DFT results

- rhombohedral Na2TaNbO6 [R3]: PBE (remark: doubtful) reciprocal of the direction-averaged inverse hole effective mass 3.323 m_0
- PbFe2TiO6 [R3]: PBE+U reciprocal of the direction-averaged inverse hole effective mass 1.834 m_0, highest spin moment of any atom 4.107 μB